Ge$_{5}$Sn (I-4m2, no. 119) was studied in DFT (r2SCAN), where its volume equals 24.8 Å³/atom.